Computed values

| Formula | Space group | Case | Theory | Remark | Result | lab value |
|---|---|---|---|---|---|---|
| NiCu2Al3 | P-3m1 | - | PET-OMat-S (machine-learned potential) | - | Voigt–Reuss–Hill shear modulus 44.64 GPa; Hill Young's modulus EH 120.5 GPa; C11 226.8 GPa; C12 101.1 GPa; C13 72.36 GPa; C33 253.4 GPa | - |
| Nb2YLaO8 | P2, monoclinic | - | MACE-MPA-0 (machine-learned potential) | - | Voigt–Reuss–Hill shear modulus 55.18 GPa; Hill Young's modulus EH 145.8 GPa; frequency of the highest optical mode at Γ in the computed cell 750.4 cm^-1; alloy formation enthalpy from the P2/c parent compounds YNbO4 and LaNbO4 9.030 meV/atom; Hill-averaged Poisson ratio 0.322; vL (polycrystal) 6.132 km s⁻¹ | - |
| AgAuTe4 | P2/c, monoclinic | Te-site Se (SeTe) (3-fold site), 1 in 16 | GGA-PBEsol | doubtful: the reference from which the result counts may be unsound | unit-cell parameter a 8.799 Å; b-axis length 4.365 Å; c-axis length 10.05 Å; per-atom volume change ΔV/V0 0.551 % | - |
| rutile TiO2 | - | - | GGA-PBEsol | - | theoretical widest band gap in the vicinity of the Fermi level 1.856 eV; theoretical occupied-unoccupied gap 1.856 eV | band gap 3.0 eV (rutile) |